First-principles data

The etch step *AlCl + *O + HF(g) + HF(g) → *AlCl-F + *O-H + HF(g) (HF splitting its H-F bond over AlCl and O, with a second HF as the proton's relay) on chlorinated α-Al₂O₃(0001) (terminal Cl: 5.1 nm⁻², bridging OH: 5.1 nm⁻²) (1.37 nm² cell) was studied in r2SCAN+rVV10 (remark: the saddle covers only a later part of the step; charges from the smooth valence density), where its q_Bader(reacting O) at the TS equals -1.55 e and its q_Bader(reacting Al) at the TS equals 2.48 e. Within r2SCAN+rVV10, the reaction O-H* + Si2H6 → O-SiH2(SiH3)* + H2 (first ligand exchange) on hydroxylated α-cristobalite SiO₂(101) (single silanols, 4.9 OH/nm²) (1.63 nm² cell) (remark: charges from the smooth valence density) is found to have a QTAIM charge on the reacting O atom at the transition state of -1.55 e and a QTAIM charge on the reacting Si atom at the transition state of 2.07 e. Within r2SCAN+rVV10, the reaction O-H* + HfCp(NMe2)3 → O-Hf(C5H5)(NMe2)2* + HNMe2 (HfCp(NMe2)3 = (cyclopentadienyl)tris(dimethylamido)hafnium) at a full inhibitor layer of acetylacetone (enol) (bound by Hacac + OH* → C5H7O2* + H2O; 3.3 per nm²), less one molecule per cell, on a-HfO₂ (6.7 OH/nm²) (1.19 nm² cell) (remark: a surface atom is drawn up, over an unknown barrier; an unconfirmed saddle; one patch of a glass that a learned potential made) is found to have a Bader partial charge on the reacting O atom in the transition-state structure of -1.33 e, a Bader partial charge on the reacting H atom in the transition-state structure of 0.57 e, a Bader partial charge on the reacting Hf atom in the transition-state structure of 2.41 e and a Bader partial charge on the reacting N atom in the transition-state structure of -1.23 e.